Calculated properties

When Ba3P2F4 in C222, #21 is calculated with the RPA on formation and cohesion (on r²SCAN's orbitals), the formation energy E_f at the RPA level is -3.02 eV/atom and the RPA atomization energy per atom is 4.68 eV/atom.
When the (100) facet of titanium iron iridium silicide TiFeIrSi in F-43m, #216 is calculated with r²SCAN, the specific surface energy is 2.60 J/m².
We ran r²SCAN on the vanadium zinc nitride V3Zn2N in P4_132, #213 and found that its D_calc is 7.13 g/cm^3, its decomposition energy (negative if stable) is -40 meV atom⁻¹, its cohesive energy is 4.27 eV/atom and its total density of states (TDOS) at E_F is 0.27 per eV per atom.
When intermetallic MoCoPt2 in C2/m, #12 is calculated with r²SCAN (remark: the magnetic order is undecided), the magnetic moment is 0.49 μB/atom.
When the tantalum gold carbide Ta5AuC4 in R-3m, #166 is calculated with r²SCAN, the shear modulus is 137 GPa and the E is 352 GPa.
We ran r²SCAN on CdGeAs2 in P-4m2, #115 and found that its magnetic moment is 0.00 μB/atom.
When the cerium niobium antimonide CeNb2Sb4 in P4/mmm, #123 is calculated with r²SCAN+rVV10 (remark: the magnetic order is undecided), the maximum local moment m_max is 0.98 μ_B, the saturation magnetisation μ_0M_s is 0.02 T and the absolute spin polarisation at the Fermi level is 22 %.
We ran r²SCAN on the (011) surface of BaZnSb2Te5 in Cmcm and found that its valence band maximum below the vacuum level is 4.64 eV.
When the magnesium scandium oxide MgSc2O4 in Fd-3m, #227 (without spin polarization) is calculated with r²SCAN, the theoretical band-gap energy is 4.45 eV.
When the manganese beryllium gallium boride Mn4BeGaB4 in Pmmm, #47 is calculated with r²SCAN, the V/N is 9.2 Å³/atom.
When ZnNi2GeO5 in Imma is calculated with r²SCAN+U, the V/N is 10.0 Å³/atom.
When the ruthenium boride Ru5B2 in P6_3/mmc, #194 is calculated with r²SCAN, the D_calc is 10.65 g/cm^3, the decomposition energy (negative if stable) is 321 meV atom⁻¹, the cohesive energy is 6.15 eV/atom and the total density of states (TDOS) at E_F is 1.01 per eV per atom.